GFN1-xTB (tight binding) run on tungsten (W), +1% (001) biaxial strain finished: strain-induced change in total energy = 4.510 meV/atom, average in-plane stress (tensile positive) = 3.908 GPa
PET-OMat-S (machine-learned potential) run on In3AlNSb3 (Pmm2), +0.5% biaxial strain in the (001) plane finished: strain-induced change in total energy = 0.279 meV/atom, average in-plane stress (tensile positive) = 0.310 GPa
Tersoff (force field) run on wurtzite SiGe (P63mc), -0.75% uniaxial strain along [1-100] finished: strain-induced change in total energy = 0.548 meV/atom, σ_uniaxial (tensile > 0) = -1.099 GPa
PET-MAD-S 1.6+D3(BJ) (machine-learned potential) run on GaScAl2O6 (R3), -1.5% (0001) biaxial strain finished: strain-induced change in total energy = 6.816 meV/atom, average in-plane stress (tensile positive) = -7.791 GPa
MACE-MPA-0 (machine-learned potential) run on InGaAlP3 (Cm), -0.8% (100) biaxial strain finished: strain-induced change in total energy = 1.438 meV/atom, average in-plane stress (tensile positive) = -1.272 GPa
MACE-MPA-0 (machine-learned potential) run on magnesium germanium nitride (MgGeN2) (P3m1), -1.5% uniaxial strain parallel to [0001] finished: strain-induced change in total energy = 2.063 meV/atom, σ_uniaxial (tensile > 0) = -3.518 GPa
MACE-MPA-0 (machine-learned potential) run on Na2PO8Cl (P3), -1.5% uniaxial strain parallel to [0001] finished: strain-induced change in total energy = -0.184 meV/atom, σ_uniaxial (tensile > 0) = -0.292 GPa
PET-OMat-S (machine-learned potential) run on CoNiCu (P3m1), -1% uniaxial strain parallel to [1-100] finished: strain-induced change in total energy = 0.741 meV/atom, σ_uniaxial (tensile > 0) = -2.131 GPa
DFT-LDA run on ilmenite cadmium metastannate (R-3), -1.5% uniaxial strain parallel to [0001] finished: strain-induced change in total energy = 1.241 meV/atom, σ_uniaxial (tensile > 0) = -1.939 GPa
SevenNet-0 (machine-learned potential) run on Cr2VAs2I2 (C2/m), ε_biax = +2% in the (001) plane, all other strains zero finished: strain-induced change in total energy = 5.147 meV/atom, average in-plane stress (tensile positive) = 1.746 GPa
PET-MAD-S 1.6 (machine-learned potential) run on ZrTiPt2Si4 (Pm), ε_biax = +1.5% in the (010) plane, all other strains zero finished: strain-induced change in total energy = 5.978 meV/atom, average in-plane stress (tensile positive) = 4.088 GPa
PET-MAD-S 1.6 (machine-learned potential) run on Ti2Nb2CN3 (I4/mmm), applied [110]–[001] shear of +3.6% finished: strain-induced change in total energy = 3.801 meV/atom, shearing stress = 3.328 GPa
DFT (PBE) run on HZO (HfZrO4) (Pmmn), +3% uniaxial strain parallel to [010] finished: strain-induced change in total energy = 6.300 meV/atom, σ_uniaxial (tensile > 0) = 5.964 GPa
PET-MAD-S 1.6 (machine-learned potential) run on Cs2AuF4 (I4/mmm), -1.2% (001) biaxial strain finished: strain-induced change in total energy = 1.048 meV/atom, average in-plane stress (tensile positive) = -0.625 GPa
PET-OMat-S (machine-learned potential) run on Co3Au (Pm-3m), +4.5% uniaxial deformation along [111], cell otherwise fixed finished: strain-induced change in total energy = 23.78 meV/atom, σ_uniaxial (tensile > 0) = 12.59 GPa
SevenNet-0 (machine-learned potential) run on GeBiInTe4, freestanding sheet, uniaxial Δa/a_0 = +1.2%, with a the shortest lattice vector finished: strain-induced change in total energy = -0.094 meV/atom, uniaxial membrane stress (negative in compression) = 0.282 N/m
PET-OMat-S+D3(BJ) (machine-learned potential) run on monoclinic AlNbO4 (C2/m), +1% uniaxial strain along [100], other dimensions held finished: strain-induced change in total energy = 1.065 meV/atom, σ_uniaxial (tensile > 0) = 2.803 GPa
DFT (PBE) run on HfZrNbN3 (Imm2), ε_biax = +2.25% in the (100) plane, all other strains zero (remark: doubtful) finished: strain-induced change in total energy = 21.80 meV/atom
DFT (PBE) run on In2Ga4PAs5 (Pm), +0.8% (001) biaxial strain finished: strain-induced change in total energy = 1.212 meV/atom, average in-plane stress (tensile positive) = 1.000 GPa
DFT (PBE) run on Pb2CdSeTe2 (I4mm), +3% biaxial strain in the (001) plane, other dimensions held finished: strain-induced change in total energy = 16.04 meV/atom, average in-plane stress (tensile positive) = 2.555 GPa
SevenNet-l3i5 (machine-learned potential) run on Ga2LuAlO6 (R3), +2% uniaxial deformation along [0001], cell otherwise fixed finished: strain-induced change in total energy = 3.331 meV/atom, σ_uniaxial (tensile > 0) = 5.066 GPa
DFT (PBE) run on NaCl-type lanthanum phosphide, -1.2% (001) biaxial strain finished: strain-induced change in total energy = 4.787 meV/atom, average in-plane stress (tensile positive) = -2.360 GPa
DFT (PBE) run on YSc4N5 (Immm), +3% biaxial strain in the (001) plane, other dimensions held finished: strain-induced change in total energy = 29.17 meV/atom, average in-plane stress (tensile positive) = 12.41 GPa
PET-OMat-S (machine-learned potential) run on Ga3AlN4 (P-43m), -2% biaxial strain in the (001) plane finished: strain-induced change in total energy = 8.074 meV/atom, average in-plane stress (tensile positive) = -5.749 GPa
rev-vdW-DF2 run on alpha-tin selenide (Pnma), -0.8% (100) biaxial strain finished: strain-induced change in total energy = 0.954 meV/atom, average in-plane stress (tensile positive) = -0.681 GPa
PET-OMAD-S (machine-learned potential) run on Ta3Nb3Pb2 (R32), +2.4% (0001) biaxial strain finished: strain-induced change in total energy = 7.113 meV/atom, average in-plane stress (tensile positive) = 2.517 GPa
SevenNet-0 (machine-learned potential) run on In6TeS5, freestanding sheet, uniaxial Δa/a_0 = -0.75%, with a the shortest lattice vector finished: strain-induced change in total energy = 0.218 meV/atom, uniaxial membrane stress (negative in compression) = -0.275 N/m
PBEsol+D3(BJ) run on Ga3AlP2As2 (Amm2), +2.4% uniaxial deformation along [010], cell otherwise fixed (remark: doubtful: it includes the strain energy of another functional's geometry) finished: strain-induced change in total energy = 16.67 meV/atom
DFT-LDA run on YCd4PO4 (P4/mmm), +0.8% (001) biaxial strain finished: strain-induced change in total energy = 1.566 meV/atom, average in-plane stress (tensile positive) = 1.951 GPa
DFT (PBEsol) run on SiGe3 (P-4m2), -2% (001) biaxial strain finished: strain-induced change in total energy = 7.990 meV/atom, average in-plane stress (tensile positive) = -2.994 GPa
MACE-MPA-0 (machine-learned potential) run on MnVNP (Cc), -1.6% (001) biaxial strain finished: strain-induced change in total energy = 2.485 meV/atom, average in-plane stress (tensile positive) = -1.937 GPa
r2SCAN meta-GGA run on TaNbP2 (Imm2), +4.5% uniaxial deformation along [010], cell otherwise fixed finished: strain-induced change in total energy = 33.05 meV/atom, σ_uniaxial (tensile > 0) = 14.32 GPa